Cd2 S1 Te3 Zn2 (Pm) | DFT (r2SCAN) | formation energy -0.56 eV/atom
Br6 Ga1 Rb1 (P1) | revTPSS (remark: doubtful: it includes the strain energy of another functional's geometry) | formation energy -1.02 eV/atom
Br2 Ca4 P1 Sb1 (P2/m) | DFT-PBEsol | formation energy -1.53 eV/atom
P4 Sc1 Y2 Zr1 (P2/m) | rev-vdW-DF2 (remark: doubtful: it includes the strain energy of another functional's geometry) | formation energy -1.62 eV/atom
C5 Si2 Sn1 (Amm2) | MACE-MPA-0 (machine-learned potential) | formation energy 0.75 eV/atom
Al3 C1 N3 Si1 (Pm) | DFT-PBEsol | formation energy -1.15 eV/atom
Ag1 Cu2 Mg1 (P4/mmm) | WC | formation energy -0.05 eV/atom
In4 O9 Sr3 (R3) | hybrid DFT (HSE06) | formation energy -2.04 eV/atom